transition state of the first step in aqueous-phase Si-N cleavage of the SiCN model compound Si(NH2)3-NHCH3 by HF plus H3O⁺, 3 further explicit waters, etchant at 1 mol/L, its parts already together, associative path; at this point: Si-O forms; B3LYP-D4/C-PCM; length of the Si–N bond to the leaving group: 1.842 angstrom; absolute value of the imaginary frequency: 115 cm⁻¹; r(Si–O, forming): 2.678 angstrom; bond angle between the attacking and departing groups: 166 degrees
third intermediate in the aqueous cleavage of the Si-N bond of SiF2-NH in the ring SiF2NH(SiH2NH)2 (a cluster model of silicon nitride) by water, 3 further explicit waters, in pure water, associative path; at this point: adduct; B3LYP-D4/C-PCM; length of the Si–N bond to the leaving group: 2.019 angstrom; new Si–O bond length: 1.658 angstrom; angle between the newly bound group and the leaving group at the reaction center: 85 degrees
fourth transition state in the aqueous cleavage of the Si-N bond of Si(OSiH3)3-NHSiH3 (a cluster model of silicon oxynitride) by F⁻, 3 further explicit waters, etchant at 1 mol/L, associative path; at this point: Si-N breaks; B3LYP-D4/C-PCM; length of the Si–N bond to the leaving group: 2.740 angstrom; absolute value of the imaginary frequency: 62 cm⁻¹
second transition state in the aqueous cleavage of the Si-N bond of SiH(NH2)2-NHSiH3 (a cluster model of hydrogen-rich nitride or polysilazane) by HF with H3O⁺, 3 further explicit waters, etchant at 1 mol/L, its parts already together, associative path; at this point: Si-O forms; B3LYP-D4/C-PCM; length of the Si–N bond to the leaving group: 1.724 angstrom; absolute value of the imaginary frequency: 79 cm⁻¹; r(Si–O, forming): 2.986 angstrom; bond angle between the attacking and departing groups: 172 degrees
the gas-phase protolysis SiH2I2 + N2H4 → SiHI2NHNH2 + H2; ωB97X-D3(BJ); distance between the newly bonded Si and N atoms in the first product: 1.69 angstrom; Mayer bond order (MBO) of the newly formed Si–N bond in the first product: 1.35; Hirshfeld charge of Si in the first product: 0.29 e; interatomic distance for the second product's new H-H bond: 0.76 angstrom; Mayer BO (new H-H bond, product 2): 1.00
second intermediate in the aqueous cleavage of the Si-N bond of Si(NHSiH3)2F-NHSiH3 (a cluster model of silicon nitride) by water (helped by ethylenediamine), 3 further explicit waters, etchant at 1 mol/L, associative path; at this point: adduct; B3LYP-D4/C-PCM; length of the Si–N bond to the leaving group: 1.750 angstrom; new Si–O bond length: 1.776 angstrom; angle between the newly bound group and the leaving group at the reaction center: 94 degrees
the second intermediate in the aqueous cleavage of the Si-N bond of SiF3-NHSiH3 (a cluster model of silicon nitride) by water (helped by F⁻), 3 further explicit waters, etchant at 1 mol/L, associative path; at this point: adduct; B3LYP-D4/C-PCM; length of the Si–N bond to the leaving group: 1.817 angstrom; new Si–O bond length: 1.940 angstrom; angle between the newly bound group and the leaving group at the reaction center: 90 degrees
second transition state in the aqueous cleavage of the Si-N bond of Si(NH2)3-N(SiH3)2 (a cluster model of silicon nitride) by water (helped by F⁻), 3 further explicit waters, etchant at 1 mol/L, associative path; at this point: Si-N breaks and 2 H transfers; B3LYP-D4/C-PCM; length of the Si–N bond to the leaving group: 2.066 angstrom; absolute value of the imaginary frequency: 153 cm⁻¹
second transition state in the aqueous cleavage of the Si-N bond of Si(NH2)2(OH)-NH2 (a cluster model of silicon nitride) by acid hydrolysis with H3O⁺, 3 further explicit waters, etchant at 1 mol/L, associative path; at this point: 3 H transfers; B3LYP-D4/C-PCM; length of the Si–N bond to the leaving group: 2.008 angstrom; absolute value of the imaginary frequency: 209 cm⁻¹
second intermediate (INT2) in Si-N bond cleavage by OH⁻(aq) in silicon nitride represented by the cluster Si(NHSiH3)2(OH)-NHSiH3, 3 further explicit waters, etchant at 1 mol/L, associative path; at this point: adduct; B3LYP-D4/C-PCM; length of the Si–N bond to the leaving group: 2.150 angstrom
second intermediate in the aqueous cleavage of the Si-N bond of Si(NH2)2F-NHSiH3 (a cluster model of silicon nitride) by HO2⁻ (keeping its O-O bond), 3 further explicit waters, etchant at 1 mol/L, associative path; at this point: adduct; B3LYP-D4/C-PCM; length of the Si–N bond to the leaving group: 2.026 angstrom; new Si–O bond length: 1.709 angstrom; angle between the newly bound group and the leaving group at the reaction center: 88 degrees
gas-phase reaction Si(CH3)3(NHSi(CH3)3) + cyclo[CH2SiH2CH2SiH2] → Si(CH3)3(CH2SiH2CH2SiH2NHSi(CH3)3), second reactant: a molecular model of a carbosilane ring of two Si; surface modeled: a low-k organosilicate; ωB97X-D3(BJ); r_Si–N (broken bond, product geometry): 4.41 angstrom; MBO(Si···N) for the cleaved bond in the product: 0.00
the fourth transition state in the aqueous cleavage of the Si-N bond of SiF2-NH in the ring SiF2NH(SiH2NH)2 (a cluster model of silicon nitride) by HF, 3 further explicit waters, etchant at 1 mol/L, associative path; at this point: Si-N breaks; B3LYP-D4/C-PCM; length of the Si–N bond to the leaving group: 2.780 angstrom; absolute value of the imaginary frequency: 82 cm⁻¹
first intermediate in the wet etching of silicon nitride by OH⁻(aq), modeled as Si-N bond breaking in the SiF3-NH2 cluster, 3 further explicit waters, etchant at 1 mol/L, associative path; at this point: adduct; B3LYP-D4/C-PCM; length of the Si–N bond to the leaving group: 1.695 angstrom; new Si–O bond length: 1.850 angstrom; angle between the newly bound group and the leaving group at the reaction center: 92 degrees
second transition state in the aqueous cleavage of the Si-N bond of Si(OH)-NH at a corner of the cage Si4(NH)6, whose other corners bear H (a cluster model of silicon nitride) by water (helped by H3PO4), 3 further explicit waters, etchant at 1 mol/L, associative path; at this point: H transfer; B3LYP-D4/C-PCM; length of the Si–N bond to the leaving group: 1.798 angstrom; absolute value of the imaginary frequency: 390 cm⁻¹
fourth intermediate in the aqueous cleavage of the Si-N bond of Si(NH2)3-NH2 (a cluster model of silicon nitride) by HF with H3O⁺, 3 further explicit waters, etchant at 1 mol/L, its parts already together, associative path; at this point: adduct; B3LYP-D4/C-PCM; length of the Si–N bond to the leaving group: 1.690 angstrom; new Si–O bond length: 1.639 angstrom; angle between the newly bound group and the leaving group at the reaction center: 125 degrees
first transition state in the aqueous cleavage of the Si-N bond of Si(NH2)2(OH)-NH2 (a cluster model of silicon nitride) by water, 3 further explicit waters, in pure water, associative path; at this point: Si-O forms and 2 H transfers; B3LYP-D4/C-PCM; length of the Si–N bond to the leaving group: 1.969 angstrom; absolute value of the imaginary frequency: 956 cm⁻¹; r(Si–O, forming): 1.983 angstrom; bond angle between the attacking and departing groups: 179 degrees
intermediate in the aqueous cleavage of the Si-N bond of Si(OH)3-N(SiH3)2 (a cluster model of silicon nitride) by water (helped by NH3), 3 further explicit waters, etchant at 1 mol/L, associative path; at this point: adduct; B3LYP-D4/C-PCM; length of the Si–N bond to the leaving group: 1.770 angstrom
aqueous Si(NH2)2-NH in the ring Si(NH2)2NH(SiH2NH), before any attack on the bond shown by the dash; B3LYP-D4/C-PCM; length of the Si–N bond to the leaving group: 1.746 angstrom
second transition state in the aqueous cleavage of the Si-N bond of Si(NH2)3-NHBH2 (a cluster model of SiBN) by acid hydrolysis with H3O⁺, 3 further explicit waters, etchant at 1 mol/L, associative path; at this point: 3 H transfers; B3LYP-D4/C-PCM; length of the Si–N bond to the leaving group: 1.778 angstrom; absolute value of the imaginary frequency: 753 cm⁻¹
the reactant complex of the gas-phase ligand exchange Si(CH3)3(N(CH3)2) + Zn(C2H5)2 → Si(CH2CH3)(CH3)3 + Zn(N(CH3)2)(C2H5), singlet; ωB97X-D3(BJ); length of the Si–N bond that is cleaved in the reaction: 1.78 angstrom; Mayer bond order of the Si–N bond broken in the reaction: 0.87; length of the Zn–C bond that is cleaved in the reaction: 1.99 angstrom; Mayer bond order of the Zn–C bond broken in the reaction: 0.97; d(Si–C) for the bond formed by the reaction: 3.93 angstrom; Si-C Mayer bond order (bond formed by the reaction): 0.00
the second intermediate in the aqueous cleavage of the Si-N bond of Si(NH2)F2-NHSiH3 (a cluster model of silicon nitride) by OH⁻, 3 further explicit waters, etchant at 1 mol/L, associative path; at this point: adduct; B3LYP-D4/C-PCM; length of the Si–N bond to the leaving group: 2.032 angstrom; new Si–O bond length: 1.642 angstrom; angle between the newly bound group and the leaving group at the reaction center: 92 degrees
Si(NHSiH3)2(OH)-NHSiH3(aq), before any attack on the bond shown by the dash; B3LYP-D4/C-PCM; length of the Si–N bond to the leaving group: 1.717 angstrom
first TS of Si-N bond scission by HCl in aqueous solution (SiF3-N(SiH3)2 cluster model of silicon nitride), 3 further explicit waters, etchant at 1 mol/L, its parts already together, associative path; at this point: Si-O forms; B3LYP-D4/C-PCM; length of the Si–N bond to the leaving group: 1.697 angstrom; absolute value of the imaginary frequency: 87 cm⁻¹; r(Si–O, forming): 2.199 angstrom; bond angle between the attacking and departing groups: 90 degrees
eighth transition state in the aqueous cleavage of the Si-N bond of SiF3-NHSiH3 (a cluster model of silicon nitride) by water (helped by H2PO4⁻), 3 further explicit waters, etchant at 1 mol/L, associative path; at this point: Si-N breaks; B3LYP-D4/C-PCM; length of the Si–N bond to the leaving group: 3.289 angstrom; absolute value of the imaginary frequency: 42 cm⁻¹
transition state of the gas-phase reaction Si(CH3)3(N(CH3)2) + SiCl(OSiH3)3 → SiCl(CH3)3 + Si(OSiH3)3(N(CH3)2), singlet path; second reactant: a molecular model of a chloride; surface modeled: silica; ωB97X-D3(BJ); d(Si–N) of the breaking bond: 2.05 angstrom; Si–N Mayer BO (bond being broken): 0.61; d(Si–Cl) of the breaking bond: 2.90 angstrom; Si–Cl Mayer BO (bond being broken): 0.20; length of the developing silicon–chlorine bond: 2.60 angstrom; MBO of the forming Si–Cl bond: 0.43
fourth transition state in the aqueous cleavage of the Si-N bond of Si(NH2)2F-NHSiH3 (a cluster model of silicon nitride) by H3PO4, 1 further explicit water, etchant at 1 mol/L, associative path; at this point: H transfer; B3LYP-D4/C-PCM; length of the Si–N bond to the leaving group: 1.770 angstrom; absolute value of the imaginary frequency: 761 cm⁻¹
transition state of the gas-phase reaction Si(CH3)3(NHSi(CH3)3) + Si(NH2)(OSiH3)3 → Si(CH3)3(NHSi(OSiH3)3) + Si(CH3)3(NH2), singlet path; second reactant: a molecular model of an amino group on oxide; surface modeled: silicon oxynitride; ωB97X-D3(BJ); d(Si–N) of the breaking bond: 1.89 angstrom; Si–N Mayer BO (bond being broken): 0.76; d(H–N) of the breaking bond: 1.71 angstrom; H–N Mayer BO (bond being broken): 0.14; length of the developing silicon–nitrogen bond: 2.37 angstrom; MBO of the forming Si–N bond: 0.37
the gas-phase reaction SiCl3(CH2CH2CH3) + cyclo[NHSiH2NHSiH2] → SiCl2(CH2CH2CH3)(cyclo[NSiH2NHSiH2]) + HCl, second reactant: a molecular model of a silazane ring of two Si; surface modeled: silicon nitride; ωB97X-D3(BJ); distance between the newly bonded Si and N atoms in the first product: 1.68 angstrom; Mayer bond order (MBO) of the newly formed Si–N bond in the first product: 1.22; Hirshfeld (stockholder) charge on the silicon atom at the site of reaction in the first product: 0.41 e; H-Cl distance (new bond, second product): 1.28 angstrom; Mayer bond order between the newly bonded H and Cl atoms in the second product: 0.99
the second transition state in the aqueous cleavage of the Si-N bond of SiH-NH at a corner of the cage Si4(NH)6, whose other corners bear H (a cluster model of silicon nitride) by OH⁻, 3 further explicit waters, etchant at 1 mol/L, associative path; at this point: Si-N breaks and H transfer; B3LYP-D4/C-PCM; length of the Si–N bond to the leaving group: 2.022 angstrom; absolute value of the imaginary frequency: 1091 cm⁻¹
second transition state in the aqueous cleavage of the Si-N bond of Si(OSiH3)(NH2)2-NHSiH3 (a cluster model of silicon oxynitride) by OH⁻, 3 further explicit waters, etchant at 1 mol/L, associative path; at this point: H transfer; B3LYP-D4/C-PCM; length of the Si–N bond to the leaving group: 1.962 angstrom; absolute value of the imaginary frequency: 913 cm⁻¹
third transition state in the aqueous cleavage of the Si-N bond of Si(NH2)2(OH)-NHSiH3 (a cluster model of silicon nitride) by water (helped by acetic acid), 3 further explicit waters, etchant at 1 mol/L, associative path; at this point: 2 H transfers; B3LYP-D4/C-PCM; length of the Si–N bond to the leaving group: 1.738 angstrom; absolute value of the imaginary frequency: 541 cm⁻¹